Relaxed structures from a DFT study of these cases:
- V on Si's site with added H near the interface of nitrided SiO2 on the polar faces of 4H-SiC
- V on Si's site near the interface of nitrided SiO2 on the polar faces of 4H-SiC

They can include metastable forms and reference structures, such as a clean host or a free molecule. Learned potentials proposed many of the starting structures, and made any amorphous part.

A periodic cell (C83H3N13O62Si121V, charge -3), relaxed in r2SCAN:
283
Lattice="11.0972 0 0 -0.4268 11.089 0 -0.4669 -0.38 26.8402" pbc="T T T"
C 7.985 0.699 0.541
C 2.016 2.061 0.718
C 3.284 7.291 0.702
C 0.202 7.949 0.695
C 10.119 2.946 0.799
C 6.336 6.519 0.763
N 4.997 1.387 0.91
C 1.213 5.056 0.863
N 8.364 8.792 0.889
N 5.397 9.563 0.856
N 2.444 10.252 0.939
N 10.539 10.968 0.895
N 7.082 3.609 0.965
N 4.186 4.289 0.97
N 9.247 5.827 0.998
Si 9.724 1.143 1.314
Si 5.022 7.856 1.29
Si 1.992 8.551 1.342
Si 10.038 9.29 1.304
Si 7.089 10.019 1.266
Si 1.567 0.325 1.374
Si 6.679 1.893 1.361
Si 3.752 2.59 1.365
Si 0.752 3.334 1.433
Si 8.769 4.133 1.441
Si 5.837 4.783 1.442
Si 2.939 5.522 1.435
Si 8.045 7.082 1.412
Si 4.145 10.764 1.374
Si -0.16 6.247 1.476
C 9.678 1.135 3.216
C 6.705 1.862 3.244
C 4.99 7.778 3.204
C 1.991 8.499 3.232
C 10.122 9.24 3.209
C 7.127 10.033 3.189
C 1.573 0.382 3.25
C 3.709 2.593 3.256
C 0.741 3.337 3.295
C 8.826 4.091 3.301
C 5.851 4.835 3.3
C 2.877 5.567 3.297
C -0.126 6.294 3.319
C 7.972 7.059 3.279
C 4.141 10.737 3.252
Si 6.276 0.146 3.87
Si 3.286 0.868 3.891
Si 0.297 1.602 3.885
Si 8.403 2.358 3.883
Si 5.428 3.095 3.898
Si 2.453 3.832 3.914
Si 10.539 4.569 3.917
Si 7.555 5.331 3.921
Si 4.58 6.066 3.906
Si 1.586 6.789 3.903
Si 9.685 7.542 3.907
Si 6.702 8.303 3.865
Si 3.707 9.015 3.866
Si 0.722 9.743 3.877
Si 8.838 10.487 3.851
C 6.287 0.142 5.776
C 3.299 0.876 5.784
C 0.307 1.61 5.777
C 8.42 2.355 5.779
C 5.442 3.099 5.782
C 2.454 3.836 5.794
C 10.55 4.576 5.794
C 7.561 5.33 5.803
C 4.585 6.068 5.796
C 1.593 6.789 5.793
C 9.693 7.541 5.792
C 6.701 8.288 5.774
C 3.718 9.007 5.773
C 0.734 9.738 5.772
C 8.845 10.485 5.756
Si 1.589 0.372 6.406
Si 9.696 1.115 6.397
Si 6.714 1.864 6.415
Si 3.739 2.603 6.406
Si 0.736 3.342 6.4
Si 8.837 4.088 6.406
Si 5.856 4.828 6.425
Si 2.879 5.564 6.419
Si -0.124 6.308 6.411
Si 7.984 7.055 6.421
Si 4.999 7.79 6.423
Si 2.011 8.512 6.42
Si 10.123 9.262 6.416
Si 7.137 10.005 6.411
Si 4.152 10.735 6.412
C 1.591 0.37 8.288
C 9.689 1.113 8.27
C 6.707 1.868 8.305
C 3.748 2.611 8.273
C 0.729 3.352 8.268
C 8.829 4.094 8.28
C 5.85 4.828 8.314
C 2.88 5.563 8.3
C -0.131 6.315 8.289
C 7.984 7.051 8.314
C 4.995 7.784 8.318
C 2.006 8.505 8.307
C 10.123 9.263 8.303
C 7.132 10 8.307
C 4.151 10.733 8.301
Si 7.988 0.638 8.944
Si 4.996 1.37 8.948
Si 2.04 2.109 8.863
Si 10.098 2.841 8.871
Si 7.132 3.596 8.94
Si 1.162 5.099 8.898
Si 9.27 5.811 8.935
Si -0.122 -0.1 8.96
Si 4.147 4.324 8.963
Si 6.275 6.553 8.951
Si 3.288 7.283 8.966
Si 0.295 8.032 8.958
Si 8.42 8.779 8.953
Si 5.424 9.505 8.962
Si 2.447 10.225 8.952
C 2.079 2.212 10.667
C 10.088 2.842 10.721
C -0.179 -0.104 10.825
C 7.97 0.652 10.836
C 4.988 1.373 10.846
C 7.139 3.603 10.836
C 1.156 5.128 10.762
C 9.272 5.807 10.838
C 6.28 6.551 10.847
C 8.419 8.773 10.846
C 2.502 10.151 10.816
C 4.164 4.331 10.873
C 3.285 7.257 10.872
C 0.281 8.031 10.869
C 5.429 9.494 10.862
Si 0.739 3.347 11.158
Si 9.72 1.129 11.444
Si 6.69 1.875 11.449
Si 8.87 4.066 11.438
Si 7.992 7.054 11.442
V 1.711 0.452 11.499
Si 3.687 2.588 11.498
Si 5.868 4.829 11.482
Si 2.851 5.535 11.492
Si -0.12 6.296 11.488
Si 4.987 7.763 11.495
Si 1.994 8.496 11.504
Si 10.128 9.318 11.492
Si 7.133 10.009 11.46
Si 4.131 10.735 11.502
C 0.752 3.297 12.889
C 9.724 1.171 13.342
C 6.686 1.887 13.328
C 8.005 7.059 13.316
C 3.696 2.631 13.418
C 8.908 4.052 13.362
C 5.913 4.835 13.402
C 2.827 5.507 13.432
C -0.127 6.253 13.446
C 4.974 7.723 13.425
C 1.968 8.493 13.406
C 10.123 9.312 13.415
C 7.126 10.012 13.356
C 4.15 10.706 13.398
C 1.583 0.417 13.745
Si 0.372 1.803 13.944
Si 8.418 2.356 13.925
Si 2.221 3.737 13.913
Si -0.36 4.373 13.897
Si 7.667 5.329 13.923
Si 8.825 10.557 13.946
Si 6.265 0.154 13.962
Si 3.307 0.886 14.024
Si 5.426 3.134 14.001
Si 9.685 7.587 13.963
Si 6.704 8.27 13.974
Si 3.689 8.986 13.95
Si 4.555 5.965 14.05
Si 1.568 6.73 14.08
Si 0.72 9.778 14.127
C 0.732 3.347 15.208
H 6.719 8.259 15.458
O 8.42 2.203 15.578
O 7.939 5.443 15.554
O 3.501 8.897 15.586
O 8.595 10.736 15.601
N 6.352 0.41 15.718
O 3.715 0.99 15.67
O 4.563 5.687 15.708
N 9.52 7.748 15.693
N 5.438 3.116 15.777
N 1.627 6.751 15.883
N 0.75 9.373 15.889
Si 7.97 0.759 16.191
Si 5.119 1.475 16.306
H 0.71 3.347 16.299
Si 2.143 8.389 16.308
Si 8.983 6.301 16.437
Si 5.022 4.495 16.726
Si -0.607 8.732 16.731
O 10.336 5.412 16.753
Si 0.605 6.218 17.188
O 6.107 5.173 17.748
O 7.975 0.874 17.782
O 3.918 3.927 17.83
O 8.222 6.762 17.767
O 0.022 7.635 17.776
O 2.619 8.341 17.845
O 4.981 1.536 17.942
O 9.755 9.641 17.867
Si 6.871 6.353 18.527
O 1.158 5.619 18.629
Si 4.018 2.583 18.739
O 5.957 7.685 18.696
O 0.28 0.634 18.827
O 2.542 1.952 18.941
Si 10.009 10.453 19.227
Si 7.638 0.391 19.269
O 6.04 10.348 19.324
O 2.064 10.386 19.346
Si 2.477 8.822 19.356
Si 1.734 0.715 19.542
Si 5.542 8.848 19.742
O 9.009 -0.24 19.815
O 7.422 5.827 19.952
Si 0.676 6.364 20.023
O 3.954 8.79 20.013
O 7.409 1.736 20.138
O 10.131 6.22 20.128
O 1.444 7.817 20.117
O 4.603 2.818 20.227
O -0.375 9.8 20.572
Si 8.793 5.528 20.757
O 8.913 3.897 20.864
O 1.44 0.851 21.148
O 6.24 8.457 21.141
Si 7.907 2.71 21.342
O 1.169 5.639 21.396
Si 5.112 2.616 21.741
Si 0.216 10.679 21.825
O 6.534 3.385 21.902
O 5.433 1.073 22.146
O 8.564 6.135 22.227
O 7.604 10.425 22.169
O 8.643 1.84 22.495
Si 6.609 9.208 22.507
O 10.53 0.07 22.758
O 3.971 3.114 22.755
O 1.264 9.914 22.796
Si 8.973 0.337 23.011
Si 1.271 5.784 23.001
O 5.306 9.812 23.238
O 2.314 6.935 23.438
Si 5.285 0.243 23.534
O 1.825 4.378 23.544
Si 7.721 6.603 23.504
O 7.332 8.159 23.453
O 6.388 5.699 23.662
O -0.122 6.122 23.732
O 3.722 0.234 23.859
Si 3.171 3.66 24.043
Si 2.037 10.369 24.16
O 8.628 0.009 24.57
O 4.573 7.312 24.632
O 6.157 0.867 24.759
O 4.193 4.678 24.768
Si 5.284 5.866 24.828
O 8.627 6.53 24.814
Si 2.981 7.526 24.785
O 2.583 9.067 24.913
O 1.5 0.14 25.11
O 2.63 2.529 25.056
Si 10.117 6.045 25.113
O -0.065 2.152 25.197
O 8.271 2.363 25.333
O 9.974 4.458 25.44
Si 7.61 0.861 25.535
Si 1.408 1.654 25.699
Si 9.73 2.905 25.837
O 2.53 6.708 26.11
O -0.292 7.147 26.112
O 6.11 5.89 26.198
H 0.794 4.683 26.613

A periodic cell (C83H3N13O62Si121V, charge -1), relaxed in r2SCAN:
283
Lattice="11.0972 0 0 -0.4268 11.089 0 -0.4669 -0.38 26.8402" pbc="T T T"
C 7.985 0.704 0.54
C 2.024 2.061 0.713
C 3.285 7.291 0.694
C 0.207 7.951 0.685
C 10.127 2.942 0.794
C 6.338 6.52 0.755
N 5.003 1.38 0.918
C 1.213 5.061 0.86
N 8.373 8.789 0.883
N 5.404 9.568 0.862
N 2.448 10.252 0.937
N 10.542 10.973 0.893
N 7.092 3.611 0.964
N 4.191 4.287 0.968
N 9.248 5.828 1
Si 9.727 1.137 1.309
Si 6.678 1.905 1.349
Si 5.025 7.856 1.285
Si 1.992 8.554 1.334
Si 10.044 9.292 1.297
Si 7.102 10.009 1.256
Si 1.575 0.326 1.363
Si 3.756 2.591 1.363
Si 0.762 3.336 1.426
Si 8.774 4.14 1.43
Si 5.839 4.78 1.435
Si 2.942 5.518 1.427
Si 8.047 7.079 1.405
Si 4.137 10.76 1.363
Si -0.16 6.253 1.465
C 1.576 0.381 3.246
C 9.681 1.137 3.209
C 6.708 1.859 3.236
C 4.991 7.776 3.197
C 1.991 8.5 3.226
C 10.123 9.242 3.206
C 7.127 10.032 3.181
C 4.14 10.736 3.246
C 3.711 2.594 3.254
C 0.743 3.337 3.288
C 8.828 4.092 3.292
C 5.853 4.832 3.297
C 2.881 5.567 3.29
C -0.121 6.291 3.311
C 7.977 7.06 3.275
Si 8.835 10.49 3.847
Si 6.275 0.143 3.879
Si 3.285 0.872 3.893
Si 0.298 1.607 3.886
Si 8.404 2.357 3.888
Si 5.426 3.093 3.897
Si 2.452 3.832 3.913
Si 10.544 4.565 3.921
Si 7.554 5.332 3.922
Si 4.581 6.066 3.908
Si 1.589 6.789 3.909
Si 9.688 7.541 3.906
Si 6.697 8.301 3.863
Si 3.708 9.009 3.867
Si 0.72 9.741 3.876
C 8.834 10.483 5.749
C 6.275 0.141 5.776
C 3.289 0.876 5.781
C 0.298 1.61 5.771
C 8.408 2.355 5.776
C 5.433 3.098 5.779
C 2.446 3.837 5.79
C 10.544 4.574 5.793
C 7.554 5.329 5.799
C 4.577 6.067 5.792
C 1.585 6.792 5.793
C 9.685 7.539 5.786
C 6.692 8.286 5.768
C 3.709 9.007 5.77
C 0.725 9.738 5.767
Si 1.579 0.373 6.403
Si 9.687 1.115 6.393
Si 6.705 1.863 6.417
Si 3.73 2.603 6.406
Si 0.73 3.34 6.403
Si 8.83 4.087 6.407
Si 5.85 4.827 6.423
Si 2.872 5.565 6.42
Si -0.131 6.307 6.412
Si 7.977 7.053 6.42
Si 4.991 7.788 6.423
Si 2.004 8.515 6.424
Si 10.115 9.26 6.411
Si 7.127 10.003 6.41
Si 4.14 10.733 6.416
C 1.582 0.371 8.278
C 9.683 1.112 8.262
C 6.702 1.867 8.303
C 3.741 2.609 8.271
C 0.727 3.347 8.271
C 8.824 4.093 8.276
C 5.846 4.827 8.308
C 2.875 5.564 8.296
C -0.137 6.314 8.285
C 7.978 7.049 8.309
C 4.989 7.783 8.312
C 2.002 8.512 8.312
C 10.116 9.26 8.293
C 7.126 9.998 8.301
C 4.141 10.732 8.305
Si -0.128 -0.104 8.939
Si 7.984 0.635 8.939
Si 4.992 1.369 8.944
Si 2.037 2.1 8.871
Si 10.093 2.84 8.866
Si 7.129 3.596 8.938
Si 1.158 5.099 8.896
Si 9.265 5.809 8.934
Si 6.27 6.552 8.948
Si 8.414 8.776 8.947
Si 4.143 4.327 8.953
Si 3.282 7.284 8.964
Si 0.29 8.03 8.954
Si 5.418 9.503 8.957
Si 2.431 10.235 8.966
C 2.075 2.181 10.688
C 10.085 2.842 10.714
C -0.183 -0.114 10.803
C 7.972 0.644 10.833
C 4.988 1.37 10.84
C 7.136 3.601 10.831
C 1.154 5.126 10.758
C 9.268 5.805 10.834
C 6.274 6.549 10.842
C 8.412 8.77 10.839
C 2.465 10.189 10.842
C 4.158 4.337 10.863
C 3.279 7.264 10.869
C 0.277 8.027 10.86
C 5.424 9.49 10.857
Si 0.735 3.348 11.154
Si 9.71 1.138 11.437
Si 6.691 1.875 11.447
Si 8.866 4.065 11.437
Si 7.987 7.05 11.442
Si 3.706 2.61 11.473
Si 5.866 4.828 11.481
Si 2.844 5.541 11.492
Si -0.125 6.292 11.489
Si 4.983 7.758 11.497
Si 1.984 8.507 11.497
Si 10.117 9.295 11.48
Si 7.126 10.004 11.461
Si 4.128 10.726 11.481
V 1.592 0.468 11.566
C 0.74 3.296 12.884
C 9.725 1.169 13.337
C 6.684 1.884 13.32
C 7.999 7.056 13.311
C 3.687 2.604 13.398
C 8.902 4.05 13.358
C 5.904 4.832 13.396
C 2.825 5.502 13.43
C -0.13 6.252 13.442
C 4.968 7.724 13.422
C 1.963 8.488 13.395
C 10.121 9.311 13.404
C 7.117 10.01 13.352
C 4.135 10.713 13.385
C 1.588 0.419 13.721
Si 8.414 2.355 13.925
Si 2.211 3.733 13.9
Si -0.369 4.378 13.896
Si 7.662 5.327 13.927
Si 3.68 8.982 13.946
Si 8.818 10.554 13.947
Si 6.261 0.158 13.96
Si 0.364 1.816 13.954
Si 5.423 3.126 13.995
Si 9.68 7.583 13.964
Si 6.7 8.265 13.976
Si 3.322 0.88 14.08
Si 4.551 5.964 14.054
Si 1.564 6.728 14.085
Si 0.721 9.759 14.13
C 0.728 3.349 15.205
H 6.713 8.256 15.459
O 8.415 2.196 15.572
O 7.939 5.442 15.55
O 3.49 8.913 15.576
O 8.588 10.734 15.594
N 6.342 0.41 15.71
O 3.701 0.985 15.698
O 4.556 5.684 15.702
N 9.51 7.754 15.686
N 5.418 3.116 15.764
N 1.628 6.759 15.877
N 0.741 9.379 15.877
Si 7.964 0.754 16.196
Si 5.12 1.48 16.321
H 0.711 3.347 16.295
Si 2.139 8.397 16.312
Si 8.983 6.301 16.438
Si 5.018 4.499 16.73
O 10.343 5.417 16.73
Si -0.619 8.738 16.731
Si 0.606 6.222 17.187
O 6.115 5.173 17.736
O 7.962 0.87 17.782
O 3.916 3.928 17.827
O 8.228 6.758 17.767
O 0.022 7.641 17.763
O 2.614 8.354 17.842
O 4.987 1.546 17.947
O 9.747 9.649 17.861
Si 6.876 6.348 18.53
O 1.16 5.622 18.621
O 5.964 7.681 18.693
O 0.292 0.628 18.821
Si 4.019 2.592 18.75
O 2.548 1.953 18.946
Si 10.013 10.457 19.226
Si 7.638 0.39 19.276
O 6.045 10.343 19.328
Si 2.482 8.823 19.362
O 2.077 10.388 19.358
Si 1.74 0.714 19.548
Si 5.547 8.841 19.742
O 9.017 -0.227 19.815
O 7.428 5.816 19.95
Si 0.684 6.36 20.024
O 3.959 8.777 20.011
O 7.407 1.736 20.142
O 10.141 6.214 20.128
O 1.446 7.814 20.113
O 4.609 2.833 20.231
O -0.374 9.796 20.569
Si 8.802 5.523 20.755
O 8.923 3.894 20.87
O 6.244 8.447 21.143
O 1.439 0.849 21.153
Si 7.915 2.709 21.344
O 1.185 5.632 21.393
Si 5.122 2.622 21.742
Si 0.218 10.672 21.822
O 6.545 3.384 21.913
O 5.428 1.075 22.146
O 8.571 6.138 22.225
O 7.604 10.422 22.17
O 8.649 1.837 22.501
Si 6.61 9.205 22.504
O 10.536 0.06 22.765
O 3.984 3.121 22.763
O 1.265 9.905 22.797
Si 8.979 0.331 23.002
Si 1.287 5.778 22.994
O 5.307 9.81 23.239
O 2.338 6.922 23.438
Si 5.28 0.239 23.524
Si 7.726 6.608 23.495
O 7.33 8.161 23.461
O 1.828 4.374 23.559
O 6.393 5.702 23.664
O -0.105 6.127 23.729
O 3.721 0.226 23.87
Si 3.182 3.663 24.045
Si 2.036 10.36 24.155
O 8.635 0.014 24.571
O 4.584 7.319 24.675
O 6.147 0.866 24.763
O 4.197 4.682 24.785
Si 5.293 5.865 24.827
O 8.631 6.532 24.812
Si 2.987 7.523 24.783
O 2.572 9.059 24.926
O 1.503 0.133 25.119
O 2.647 2.531 25.069
Si 10.123 6.051 25.094
O -0.055 2.159 25.203
O 8.268 2.369 25.341
Si 7.605 0.864 25.51
O 9.981 4.467 25.453
Si 1.42 1.652 25.682
Si 9.733 2.911 25.819
O 2.529 6.702 26.114
O -0.288 7.148 26.112
O 6.128 5.877 26.202
H 0.793 4.687 26.61

A periodic cell (C83H3N13O62Si121V, charge -1), relaxed in r2SCAN:
283
Lattice="11.0972 0 0 -0.4268 11.089 0 -0.4669 -0.38 26.8402" pbc="T T T"
C 7.985 0.705 0.542
C 2.024 2.062 0.714
C 3.284 7.292 0.696
C 0.206 7.952 0.687
C 10.127 2.943 0.796
C 6.338 6.52 0.756
N 5.002 1.38 0.92
C 1.213 5.062 0.862
N 8.372 8.789 0.885
N 5.403 9.569 0.864
N 2.447 10.253 0.939
N 10.541 10.974 0.895
N 7.091 3.612 0.966
N 4.19 4.288 0.97
N 9.247 5.828 1.002
Si 9.727 1.138 1.311
Si 5.025 7.857 1.286
Si 1.992 8.554 1.335
Si 10.043 9.292 1.299
Si 7.101 10.01 1.258
Si 1.574 0.327 1.364
Si 6.678 1.906 1.351
Si 3.755 2.592 1.365
Si 0.761 3.336 1.427
Si 8.773 4.14 1.431
Si 5.839 4.781 1.437
Si 2.942 5.518 1.429
Si 8.046 7.08 1.407
Si 4.137 10.761 1.364
Si -0.161 6.254 1.467
C 1.575 0.381 3.248
C 9.68 1.137 3.211
C 6.707 1.86 3.237
C 4.991 7.776 3.199
C 1.99 8.5 3.228
C 10.123 9.242 3.208
C 7.126 10.032 3.183
C 4.14 10.736 3.248
C 3.71 2.595 3.256
C 0.742 3.338 3.29
C 8.827 4.092 3.294
C 5.853 4.833 3.299
C 2.88 5.567 3.292
C -0.122 6.292 3.313
C 7.977 7.061 3.277
Si 8.834 10.491 3.849
Si 6.275 0.144 3.88
Si 3.284 0.872 3.894
Si 0.297 1.608 3.887
Si 8.403 2.357 3.89
Si 5.425 3.094 3.898
Si 2.451 3.833 3.914
Si 10.542 4.566 3.922
Si 7.553 5.332 3.924
Si 4.58 6.066 3.909
Si 1.588 6.789 3.91
Si 9.687 7.542 3.908
Si 6.697 8.301 3.865
Si 3.708 9.009 3.868
Si 0.719 9.742 3.877
C 6.275 0.142 5.778
C 3.288 0.876 5.783
C 0.297 1.611 5.773
C 8.408 2.356 5.778
C 5.433 3.099 5.781
C 2.445 3.837 5.792
C 10.542 4.576 5.794
C 7.553 5.329 5.801
C 4.577 6.067 5.794
C 1.584 6.791 5.795
C 9.684 7.54 5.788
C 6.692 8.287 5.77
C 3.709 9.007 5.772
C 0.724 9.738 5.77
C 8.833 10.484 5.751
Si 1.578 0.372 6.403
Si 9.685 1.115 6.396
Si 6.704 1.864 6.419
Si 3.73 2.604 6.406
Si 0.728 3.343 6.402
Si 8.829 4.088 6.41
Si 5.849 4.827 6.426
Si 2.872 5.565 6.421
Si -0.133 6.308 6.414
Si 7.976 7.054 6.423
Si 4.992 7.788 6.425
Si 2.004 8.513 6.423
Si 10.114 9.26 6.414
Si 7.127 10.003 6.412
Si 4.141 10.733 6.415
C 1.583 0.37 8.283
C 9.682 1.113 8.264
C 6.7 1.867 8.304
C 3.739 2.609 8.272
C 0.723 3.351 8.269
C 8.822 4.094 8.278
C 5.844 4.826 8.311
C 2.874 5.563 8.297
C -0.138 6.316 8.287
C 7.978 7.05 8.311
C 4.99 7.782 8.314
C 2.002 8.508 8.313
C 10.116 9.261 8.296
C 7.127 9.999 8.303
C 4.142 10.731 8.304
Si -0.132 -0.102 8.948
Si 7.983 0.637 8.942
Si 4.991 1.369 8.947
Si 2.032 2.107 8.858
Si 10.089 2.841 8.87
Si 7.127 3.596 8.941
Si 1.156 5.102 8.897
Si 9.264 5.81 8.937
Si 4.141 4.326 8.958
Si 6.27 6.551 8.952
Si 3.284 7.281 8.967
Si 0.287 8.031 8.959
Si 8.414 8.777 8.95
Si 5.42 9.501 8.959
Si 2.437 10.228 8.95
C 2.063 2.206 10.674
C 10.082 2.842 10.717
C -0.164 -0.1 10.817
C 7.974 0.647 10.832
C 4.984 1.37 10.844
C 7.134 3.601 10.834
C 1.151 5.134 10.758
C 9.267 5.805 10.837
C 6.275 6.548 10.845
C 8.418 8.774 10.84
C 2.49 10.151 10.827
C 4.154 4.329 10.866
C 3.283 7.256 10.871
C 0.274 8.03 10.865
C 5.425 9.489 10.859
Si 0.723 3.363 11.158
Si 9.72 1.13 11.448
Si 8.864 4.065 11.442
Si 7.99 7.053 11.445
V 1.711 0.462 11.46
Si 6.694 1.875 11.452
Si 3.701 2.602 11.498
Si 5.865 4.827 11.486
Si 2.844 5.536 11.498
Si -0.129 6.296 11.494
Si 4.986 7.755 11.502
Si 1.983 8.482 11.508
Si 10.125 9.317 11.495
Si 7.132 10.006 11.464
Si 4.143 10.729 11.499
C 0.749 3.303 12.885
C 9.728 1.168 13.34
C 6.688 1.884 13.325
C 8.003 7.058 13.313
C 3.696 2.618 13.409
C 8.906 4.05 13.361
C 5.909 4.833 13.4
C 2.827 5.503 13.433
C -0.128 6.252 13.447
C 4.972 7.723 13.425
C 1.967 8.487 13.398
C 10.121 9.313 13.409
C 7.122 10.011 13.354
C 4.148 10.709 13.391
C 1.598 0.414 13.687
Si 0.375 1.801 13.927
Si 8.419 2.355 13.93
Si 2.217 3.734 13.91
Si -0.363 4.373 13.904
Si 7.666 5.329 13.93
Si 6.267 0.156 13.967
Si 5.43 3.13 14.005
Si 9.683 7.586 13.968
Si 6.704 8.267 13.978
Si 3.686 8.982 13.951
Si 8.823 10.555 13.951
Si 3.319 0.882 14.057
Si 4.554 5.963 14.058
Si 1.567 6.728 14.089
Si 0.72 9.771 14.119
C 0.735 3.33 15.203
H 6.716 8.258 15.461
O 8.419 2.198 15.576
O 7.944 5.445 15.552
O 3.496 8.912 15.58
O 8.591 10.735 15.597
N 6.348 0.411 15.716
O 3.708 0.986 15.683
O 4.56 5.683 15.706
N 9.514 7.757 15.689
N 5.428 3.115 15.773
N 1.632 6.761 15.88
N 0.747 9.384 15.873
Si 7.968 0.757 16.201
Si 5.119 1.477 16.32
H 0.716 3.32 16.293
Si 2.141 8.401 16.313
Si 8.988 6.304 16.441
Si 5.023 4.498 16.735
O 10.348 5.419 16.732
Si -0.611 8.744 16.729
Si 0.61 6.225 17.189
O 6.118 5.175 17.74
O 7.967 0.874 17.787
O 3.92 3.928 17.831
O 8.232 6.76 17.77
O 0.026 7.645 17.763
O 2.616 8.358 17.843
O 4.981 1.541 17.946
O 9.756 9.654 17.861
Si 6.879 6.351 18.533
O 1.163 5.625 18.623
O 5.966 7.683 18.696
O 0.289 0.635 18.83
Si 4.019 2.59 18.752
O 2.546 1.957 18.953
Si 10.014 10.458 19.228
Si 7.64 0.39 19.279
O 6.044 10.346 19.33
Si 2.482 8.826 19.363
O 2.075 10.391 19.358
Si 1.74 0.717 19.553
Si 5.547 8.844 19.744
O 9.016 -0.235 19.818
O 7.43 5.82 19.953
Si 0.686 6.363 20.025
O 3.96 8.782 20.013
O 7.412 1.735 20.147
O 10.143 6.216 20.13
O 1.448 7.817 20.115
O 4.614 2.829 20.232
O -0.372 9.796 20.572
Si 8.804 5.525 20.757
O 8.925 3.896 20.872
O 6.244 8.451 21.145
O 1.442 0.848 21.16
Si 7.918 2.711 21.347
O 1.187 5.635 21.395
Si 5.124 2.621 21.744
Si 0.219 10.671 21.825
O 6.547 3.383 21.916
O 5.43 1.074 22.149
O 8.574 6.139 22.228
O 7.602 10.427 22.173
O 8.653 1.84 22.505
Si 6.61 9.207 22.506
O 10.537 0.058 22.769
O 3.986 3.119 22.764
O 1.265 9.903 22.801
Si 8.98 0.333 23.005
Si 1.288 5.779 22.995
O 5.307 9.809 23.244
O 2.34 6.923 23.44
Si 5.28 0.239 23.527
Si 7.727 6.61 23.497
O 7.333 8.164 23.462
O 1.83 4.375 23.559
O 6.394 5.704 23.665
O -0.102 6.128 23.732
O 3.721 0.227 23.872
Si 3.183 3.663 24.045
Si 2.037 10.359 24.158
O 8.636 0.016 24.574
O 4.585 7.319 24.68
O 6.147 0.866 24.766
O 4.198 4.683 24.785
Si 5.294 5.866 24.828
O 8.632 6.534 24.814
Si 2.988 7.524 24.786
O 2.573 9.059 24.93
O 1.504 0.133 25.122
O 2.648 2.532 25.071
Si 10.124 6.052 25.095
O -0.056 2.16 25.205
O 8.268 2.37 25.344
Si 7.604 0.866 25.512
O 9.98 4.468 25.455
Si 1.421 1.653 25.683
Si 9.732 2.912 25.82
O 2.529 6.702 26.116
O -0.288 7.149 26.114
O 6.128 5.876 26.204
H 0.792 4.688 26.612
